DFT results

gas-phase reaction SiCl3(CH2CH2CH3) + SiH(OSiH3)3 → SiHCl2(CH2CH2CH3) + SiCl(OSiH3)3, second reactant: a molecular model of a hydride; surface modeled: silica
functional: ωB97X-D3(BJ)
d(Si–H) of the new bond in the first product: 1.48 angstrom
Mayer bond order of the first product's new silicon–hydrogen bond: 0.95
Hirshfeld partial charge on the Si atom of the first product: 0.36 e
newly formed Si–Cl bond distance in product 2: 2.06 angstrom
MBO(Si–Cl) for the new bond in the second product: 1.12
Hirshfeld net atomic charge on the silicon atom at the site of reaction in the second product: 0.57 e

α-cristobalite SiO2(101) with 4.9 single silanols per nm², reaction O-Hf(MeCp)2(OMe)* + H2O → O-Hf(MeCp)(OH)(OMe)* + MeCpH (co-reactant's ligand exchange; following O-H* + Hf(MeCp)2Me(OMe) → O-Hf(MeCp)2(OMe)* + CH4; the grafted Hf is bonded to one O of the surface), 1.63 nm² cell
functional: r2SCAN+rVV10
remark: this method missed its lab check on barriers; a higher saddle may lie on the way
ΔE‡ (from the adsorbed state): 1.17 eV
relative energy of the transition state (zero = separated reactants): 0.41 eV
reverse activation energy from the adsorbed products: 0.75 eV
energetic span of the reaction path, desorption included (largest rise from any state to a later one): 1.17 eV

isolated He⁰–Nb⁰ atom pair, lowest-energy state found, zero impact parameter, as a function of c.m. collision energy
functional: scalar-relativistic LDA
remark: not checked against measurements
minimum internuclear distance at a collision energy of 1000 eV: 0.259 angstrom
minimum internuclear distance at a collision energy of 3000 eV: 0.146 angstrom

the gas-phase dissociative ionization e⁻ + APTES → CH3CH2OSi(CH2CH2)(OCH2CH3)2⁺ + CH2NH2 + 2 e⁻, parent molecule: (3-aminopropyl)triethoxysilane
functional: B2GP-PLYP-D3(BJ)//ωB97X-D3(BJ)
remark: not checked against measurements
thermodynamic threshold energy at 0 K: 9.55 eV

InAl7N8 [Cm], Ru on Al's site, an ordered alloy, on the 4b site with 4 N neighbours at a mean 1.90 Å
functional: HSE06
remark: less sure for a partly filled d or f shell; the host's gap may be too narrow
E(2+/+) - E_VBM: 0.81 eV
E_CBM - E(2+/+): 3.74 eV
E(+/0) - E_VBM: 2.45 eV
E_CBM - E(+/0): 2.10 eV
E(0/−) - E_VBM: 3.20 eV
E_CBM - E(0/−): 1.35 eV

bare (0001) face of ruthenium, bis(2,4-dimethylpentadienyl)ruthenium adsorbed on a full inhibitor layer of acetic acid (bound by AcOH → C2H3O2* + ½ H2; 7.6 per nm²), less one molecule per cell,, lateral cell area: 1.57 nm²
functional: optB88-vdW//r2SCAN+rVV10
remark: not checked against measurements
non-dissociative adsorption energy (negative if bound): -0.75 eV

monoclinic B₄C [Cm, no. 8], interstitial Fe atom
functional: HSE06
minimum Fe–B interatomic distance in charge state +2: 2.02 angstrom
minimum Fe–B interatomic distance in charge state +1: 2.01 angstrom
minimum Fe–B interatomic distance in charge state 0: 1.92 angstrom
minimum Fe–B interatomic distance in charge state -1: 1.89 angstrom
minimum Fe–B interatomic distance in charge state -2: 1.92 angstrom

bare (111) face of copper, reaction Hf(NMe2)4 → C8H23HfN4* + H* (by C-H scission; Hf(NMe2)4 = tetrakis(dimethylamido)hafnium) at a full inhibitor layer of pyrrole (bound by pyrrole → C4H4N* + ½ H2; 4.0 per nm²), A = 1.48 nm², P = 10 Pa
functional: transition-state theory on rev-vdW-DF2//r2SCAN+rVV10
remark: not checked against measurements; assumes that the H is carried off; the inhibitors move aside, over an unknown barrier; with estimated vibrations
log10 of the site-normalised net rate (s⁻¹) at 150 °C, parallel reactions not considered: -8.9
log10 of the site-normalised net rate (s⁻¹) at 250 °C, parallel reactions not considered: -8.2
log10 of the site-normalised net rate (s⁻¹) at 350 °C, parallel reactions not considered: -7.8

amorphous In-Ga-Zn oxide (In:Ga:Zn = 10:1:1), O atom (bonded to 4 In at 2.11 to 2.30 Å), defect-free, quenched sample 4
functional: r2SCAN
remark: such values missed their lab check; a learned potential made the glass
¹⁷O quadrupole coupling constant (C_Q): -2.25 MHz
EFG asymmetry parameter η: 0.16

hydrogen interstitial near the interface between orthorhombic Hf₀.₅Zr₀.₅O₂(100) and amorphous SiO₂, amorphous SiO₂ layer, 2.8 Å away from interface 2, bonded to 1 oxygen when the charge is +1, and to 1 silicon and 1 zirconium when it is -1
functional: TASK
remark: one site in one model; its depth differs with its charge; the same calculation in HSE06 missed its lab check
effective U for charge state 0: -2.22 eV

hexagonal Ru₇B₃ [P6₃mc, no. 186], r2SCAN-optimized geometry
functional: PBEsol
ρλ along the a axis at constant λ: 16.6 ×10⁻¹⁶ Ω m²
product of bulk resistivity and electron mean free path for current along c, with constant mean free path: 11.8 ×10⁻¹⁶ Ω m²
ρ0λ from the directionally averaged conductivity in the constant-mean-free-path approximation: 14.6 ×10⁻¹⁶ Ω m²

orthorhombic AuTlSb [Pna2₁, no. 33], r²SCAN geometry, c < a < b setting
functional: r2SCAN + SOC
remark: without dispersion, so weakly bound layers or chains may lie too far apart
ρλ along the a axis at constant λ: 94.7 ×10⁻¹⁶ Ω m²
b-axis ρ₀λ figure of merit in the constant-mean-free-path approximation: 51.5 ×10⁻¹⁶ Ω m²
product of bulk resistivity and electron mean free path for current along c, with constant mean free path: 83.2 ×10⁻¹⁶ Ω m²
ρ0λ from the directionally averaged conductivity in the constant-mean-free-path approximation: 71.5 ×10⁻¹⁶ Ω m²

wurtzite GaN with Ca on 25% of the cation sites and Hf on 25% of the cation sites, stress-free, one quasi-random Ga24Ca12Hf12N48 cell, single domain
functional: PBEsol
remark: the same calculation in r2SCAN+rVV10 missed its lab check
piezoelectric strain constant d33: 27.4 pm/V
piezoelectric strain constant d31: -10.6 pm/V
piezoelectric strain constant d15: -4.2 pm/V
clamped-film piezoelectric coefficient d33,f along c: 12.51 pm/V

aqueous half-reaction [Ru(HO2)(H2O)5]³⁺ + e⁻ ⇌ [Ru(HO2)(H2O)5]²⁺, ligand, in any protonation state: peroxide
functional: PBE0-D3(BJ)/SMD//B3LYP-D4 with 12 explicit outer waters
remark: the method's mean absolute error on like measurements is 0.19 V; a ligand is largely a radical, so the oxidation state is only formal
E°_red (vs. SHE): 1.30 V

Zr(cyclo[CCHCHCHCH])Cp adsorbed on Si-terminated ZrSi2(021) (axes c < a < b)
functional: r2SCAN+rVV10//rev-vdW-DF2
remark: the same calculation in rev-vdW-DF2 missed its lab check
formation energy E_f with respect to solid zirconium and gaseous CH₄ and H₂: 8.48 eV

Y/Ta co-substituted ZrO₂ (monoclinic, P21/c) with cation fractions of 3.12% and 3.12%, respectively, zero stress, one Zr₃₀YTaO₆₄ special quasirandom structure (SQS)
functional: r2SCAN+rVV10
remark: not checked against measurements
bulk modulus (Voigt–Reuss–Hill average): 165 GPa
shear modulus G (VRH): 93 GPa

OH-terminated amorphous HfO₂ (6.7 OH nm⁻²), reaction O-H* + Ru(EtCp)(NC4H4) → O-Ru(EtCp)* + pyrrole (Ru(EtCp)(NC4H4) = (ethylcyclopentadienyl)(pyrrolyl)ruthenium), lateral cell area: 1.19 nm²
functional: r2SCAN+rVV10
remark: one patch of a glass that a learned potential made
dTS(H–N) of the bond formed in the reaction: 1.08 angstrom
dTS(Ru–O) of the bond formed in the reaction: 2.68 angstrom
dTS(O–H) of the bond cleaved in the reaction: 1.51 angstrom
dTS(Ru–N) of the bond cleaved in the reaction: 2.73 angstrom
smallest of the 4 scissile ruthenium–carbon bond distances at the transition state: 2.16 angstrom
longest of the 4 scissile Ru–C bond lengths in the TS geometry: 2.66 angstrom

the gas-phase dissociation RuOI⁺ → RuO + I⁺
functional: ωB97M-V//ωB97X-D3(BJ)
remark: not checked against measurements; includes a large, rough spin-orbit shift; a ground state's spin is unsure; spin-contaminated
energy of dissociation at 0 K: 3.86 eV

the aqueous cleavage of the Ge-Si bond of Ge(OH)3-SiH3 (a cluster model of SiGe) by water, 3 further explicit waters, in pure water, associative path
functional: B3LYP-D4/C-PCM
remark: this method missed its lab check; ωB97M-V's barriers for Ge and SiGe are far above those from measured etch rates
ΔG(lower → upper point) at T = 25 °C using the barrier-determining pair from ωB97M-V: 184.4 kJ/mol

antiparallel bilayer ZrSe₂ sliding from AbC AcB to AbC BaC stacking, biaxial strain of -4%, stacking sequence read from the bottom up, capital letters denote anions
functional: optB86b-vdW
remark: not checked against measurements; rough, as the gap is nearly or fully closed
change in the electrostatic potential rise from the vacuum below to the vacuum above: -42.6 mV
switchable 2D sheet polarization (half the size of the change in dipole per area normal to the plane): 0.188 pC/m

cubic Rh [Fm3̄m, no. 225], Ge on Rh's site at the coherent twin boundary on (111)
functional: r2SCAN
remark: not checked against measurements
ΔE_seg (site adjacent to the fault plane, nearest position, negative = segregation favored): -0.055 eV
segregation energy at the lowest-energy site near the fault (negative = bound): -0.059 eV

amorphous Si₃N₄ surface with 4.3 NH₂ nm⁻² and 4.3 NH nm⁻², reaction N-H* + Hf(NMe2)4 → N-Hf(NMe2)3* + HNMe2 (Hf(NMe2)4 = tetrakis(dimethylamido)hafnium) at a full inhibitor layer of dichlorodimethylsilane (bound by SiMe2Cl2 + H* → SiC2H6Cl* + HCl; 2.6 per nm²), A = 1.16 nm², P = 10 Pa
functional: transition-state theory on r2SCAN+rVV10
remark: not checked against measurements; its edge-sharing tetrahedra may be unusually reactive; one patch of a glass that a learned potential made; the slab has a lower form; with estimated vibrations
log10 of the site-normalised net rate (s⁻¹) at 150 °C, parallel reactions not considered: -19.0
log10 of the site-normalised net rate (s⁻¹) at 250 °C, parallel reactions not considered: -16.6
log10 of the site-normalised net rate (s⁻¹) at 350 °C, parallel reactions not considered: -15.0

Si(100)-(2×1), with one H on each dimer atom, reaction RuCpEt(CO)2 → Ru(C5H5)(CO)2* + Et* (opening one of the surface's Si-Si bonds; RuCpEt(CO)2 = dicarbonyl(cyclopentadienyl)(ethyl)ruthenium), 1.18 nm² cell
functional: HSE06-D3(BJ)//r2SCAN+rVV10
remark: not checked against measurements
ΔE_rxn (separated reactants → adsorbed products): -1.60 eV

H interstitial in amorphous Ga-Zn-O (Ga:Zn = 2:1), charge state -1, H bonded to two Zn atoms (1.67 and 1.72 Å), closest O 2.63 Å away from H
functional: r2SCAN
remark: a learned potential made the glass; this method's wavenumbers just missed their lab check
highest harmonic wavenumber of H: 1570 cm⁻¹
Bader charge of H: -0.45 e